With rev-vdW-DF2, we obtain for MoTaTe4 in P-6m2, #187 (+2.4% biaxial strain in the (0001) plane) a strain normal to the (0001) plane of -1.515 %.

Calculations on B20 ruthenium monosilicide with LDA yield a formation energy of -0.67 eV/atom. When RuSi (phase not stated) is measured, the formation enthalpy is -67 kJ/mol, or -0.347 eV/atom (298 K).

Calculations on ordered HgSe0.5Te0.5 in P-4m2, #115 (on the lattice of Cd2SeTe) with PBEsol (remark: without LO-TO splitting) yield a highest zone-center phonon of 159 cm-1.

With r²SCAN, we obtain for V7Ta3Ge6 in P-62m, #189 a density of states within about 0.4 eV of the Fermi level of 0.616 states/eV per atom.

Calculations on rhombohedral Bi in R-3m with WC yield a density of states within about 0.4 eV of the Fermi level of 0.210 states/eV per atom.

Calculations on SnTiBa2O6 in Pmm2, #25 (+2.4% biaxial strain in the (100) plane) with PBE yield a longest distance from Ba to its first shell of neighbours of 3.072 Å and a strain normal to the (100) plane of -1.469 %.

With PET-MAD-S 1.6 (machine-learned potential), we obtain for ordered Mg0.5Cd0.5C6 in P6/mmm, #191 (at 20 GPa) a volume of 9.4 Å³/atom.

With PW91, we obtain for CuNa3Cl4 in P-43m, #215 a shear modulus (Hill average) of 2.64 GPa, a Young's modulus (Hill average) of 7.66 GPa and an elastic constant C44 of 4.13 GPa.

With PBE+D3(BJ), we obtain for PtZrS2Se2 in P2/m, #10 a lowest optical phonon at the zone centre (negative if imaginary) of -124.2 cm⁻¹.

Calculations on ordered AlAs0.5P0.5 in R3m, #160 with HSE06@PBE yield a calculated band gap of 2.10 eV.

Calculations on a sheet of MoTe2 with HSE06@PBE yield an ionization potential of 4.97 eV.

With WC, we obtain for beta-diniobium nitride in P-31m, #162 (-1.2% biaxial strain in the (0001) plane) (remark: doubtful: the k-mesh, or the interpolation on it, may be too coarse) a density of states within about 0.2 eV of the Fermi level of 0.370 states/eV per atom.

With PBE, we obtain for Al7PAs6 in Imm2, #44 (+1% biaxial strain in the (001) plane, other dimensions held) an energy relative to the unstrained cell of 2.160 meV/atom and a mean in-plane stress, positive in tension of 1.512 GPa.

With PBEsol, we obtain for H4CuO2Cl2 in C2/m (remark: not the ground state) a density of 2.494 g/cm³, a mean distance to the nearest neighbour of 1.340 Å, a lattice constant a of 7.801 Å, a lattice constant b of 8.194 Å, a lattice constant c of 3.782 Å and a β of the conventional cell of 110.1 °. Experimentally, H4CuO2Cl2 (orthorhombic, Pmna) has a density of 2.54 g/cm³.

Calculations on NbTi2Ge6 in C222, #21 with r²SCAN yield a volume of 15.9 Å³/atom.

With PBE+D3(BJ), we obtain for ordered InSe0.5S0.5 in P-6m2, #187 (+3% biaxial strain in the (0001) plane, other dimensions held) (remark: without LO-TO splitting) a highest zone-center phonon of 254 cm-1.